Simulation summary

(110)-oriented PtLa surface (Fm$\bar{3}$m), 16.8 Å thick film
functional: WC
remark: doubtful: it includes the strain energy of another functional's geometry
surface energy: 1.1 J/m2

GaZn$_{2}$Sc (P4/mmm), In incorporated on the Ga sublattice, 1/8 substitution
functional: GAM
density of states within about 0.4 eV of the Fermi level: 0.562 states/eV per atom

(001)-oriented PoSe$_{3}$ surface (Im$\bar{3}$m), 17.6 Å thick film
functional: WC
work function: 5.2 eV

Sc$_{6}$As$_{2}$PSb$_{3}$ (C2/m)
functional: r2SCAN+SOC
energy of formation: -1.4 eV/atom

(10$\bar{1}$0)-oriented Sn$_{3}$PtIr$_{2}$La$_{3}$ surface (P$\bar{6}$2m), 6.5 Å thick film
functional: DFT-PBEsol
work function: 2.6 eV

Zn$_{2}$Mg$_{2}$S$_{3}$Se (Pm), neutral Se-on-S antisite defect (site 1 of 3), 32-atom cell, μ$_{i}$ = μ$_{i}$(pure element)
functional: PET-OMat-S+D3(BJ) (machine-learned potential)
defect formation energy: 0.4 eV

(10$\bar{1}$0)-oriented Sn$_{2}$Al$_{3}$CoZr$_{3}$ surface (P$\bar{6}$2m), 6.0 Å thick film
functional: DFT-HSE06
remark: doubtful
density of states within about 0.2 eV of the Fermi level: 0.265 states/eV per atom

HgCdSSe (Pmn2$_{1}$), neutral Hg-on-Cd antisite defect, 32-atom cell, μ$_{i}$ = μ$_{i}$(pure element)
functional: MS1
remark: doubtful: it includes the strain energy of another functional's geometry
defect formation energy: 0.9 eV

Ba$_{3}$Se$_{2}$Po (P$\bar{3}$m1)
functional: HISS+SOC
calculated smallest direct gap: 2.234 eV

NiAuTe4 (P2/m)
functional: MACE-MPA-0 (machine-learned potential)
volume: 27 Å³/atom

Sr$_{3}$BaS$_{4}$ (P4/mmm), neutral Sr vacancy defect (site 1 of 2), 32-atom cell, μ$_{i}$ = μ$_{i}$(pure element)
functional: optPBE-vdW
remark: doubtful: it includes the strain energy of another functional's geometry
defect formation energy: 7.5 eV

(10$\bar{1}$1)-oriented Sn$_{2}$AuNi$_{2}$Sb$_{2}$ surface (R$\bar{3}$m), 3.7 Å thick film
functional: DFT-PBEsol
surface energy: 0.6 J/m2

(010)-oriented PdAg$_{2}$F$_{4}$ surface (P2$_{1}$/c), 13.1 Å thick film
functional: DFT-r2SCAN
electron affinity: 4.7 eV

HfNbMnCo (F-43m), neutral Hf-on-Mn antisite, 32-atom cell, from the pure elements
functional: DFT-r2SCAN
remark: doubtful: it includes the strain energy of another functional's geometry
defect formation energy: 2.5 eV

(11$\bar{2}$0)-oriented Co$_{4}$Rh$_{3}$ surface (R3m), 3.9 Å thick film
functional: DFT-r2SCAN
density of states within about 0.2 eV of the Fermi level: 1.036 states/eV per atom
spin polarisation near the Fermi level: -55.26 %
largest spin moment on one atom: 2.279 μB

BaSc2S3 (P-3m1), (11-20) surface, 5.7 Å film
functional: DFT-PBEsol
surface energy: 0.9 J/m2

Y$_{8}$Ge$_{5}$Te (I$\bar{4}$), Pb incorporated on the Ge sublattice (site 1 of 2), 1/10 substitution
functional: HSE12s
density of states within about 0.4 eV of the Fermi level: 0.638 states/eV per atom

(100)-oriented GaIn$_{2}$Sc$_{2}$N$_{5}$ surface (C2/m), 13.8 Å thick film
functional: DFT-PBEsol
surface energy: 2.6 J/m2

(010)-oriented high-temperature WLa$_{2}$O$_{6}$ surface, 8.8 Å thick film
functional: HISS+SOC
ionization energy: 8.0 eV

V$_{7}$Ta$_{3}$Ge$_{6}$ (P$\bar{6}$2m)
functional: rMS-RPBEl
density of states within about 0.4 eV of the Fermi level: 0.642 states/eV per atom

Y2SbTe (P4/mmm), (110) surface, 9.2 Å film
functional: DFT-HSE06
calculated band gap: 0.0 eV

Mn3Si (Pmmn), (100) surface, 4.1 Å film
functional: HISS
calculated band gap: 0.0 eV
measured: bulk Mn3Si (Fm-3m): band gap 0 eV (metallic, no gap)

(100)-oriented TaB$_{2}$ surface (I4$_{1}$/amd), 6.4 Å thick film
functional: HISS
calculated band gap: 0.0 eV
measured: bulk TaB2 (P6/mmm): band gap 0 eV (metallic, no gap)

Ba2SrGa (P4/mmm), (110) surface, 8.7 Å film
functional: DFT-PBEsol
surface energy: 0.4 J/m2

(110)-oriented Rh$_{2}$WMg surface (P4/mmm), 10.1 Å thick film
functional: WC
remark: doubtful: it includes the strain energy of another functional's geometry
surface energy: 2.2 J/m2

(110)-oriented BeSr$_{3}$N$_{2}$O surface (P4/mmm), 13.2 Å thick film
functional: r2SCAN+rVV10
ionization energy: 2.9 eV

SnGe$_{5}$ (C222$_{1}$)
functional: BEEF-vdW
density of states within about 0.4 eV of the Fermi level: 0.051 states/eV per atom

Cd$_{2}$SeTe (Pmn2$_{1}$)
functional: HSE06@PBE
calculated band gap: 1.1 eV

Al$_{3}$Mn$_{4}$Ta (P4/mmm)
functional: DFT-PBEsol
energy of formation: -0.2 eV/atom

elpasolite-type AlNaCs$_{2}$F$_{6}$
functional: DFT-PBEsol
energy of formation: -3.2 eV/atom

(11$\bar{2}$0)-oriented Al$_{4}$P$_{3}$As surface (P3m1), 5.8 Å thick film
functional: PET-OMat-S+D3(BJ) (machine-learned potential)
surface energy: 1.0 J/m2

Sc6AlSn (P4/mmm), Pb substituting for Sn, 1 in 4
functional: DFT (LDA)
remark: doubtful: it includes the strain energy of another functional's geometry
substitution energy: 0.4 eV